Calculated properties

When RhF3* dissociation to RhF2* and F* on the Al/Rh-terminated RhAl(110) surface at a preadsorbed Cl coverage of 3.0 nm⁻² (1.01 nm² cell) is calculated with r2SCAN+rVV10//rev-vdW-DF2 (remark: this method puts whole depositions too far uphill), the reaction energy at infinite separation of the adsorbed species is -0.36 eV.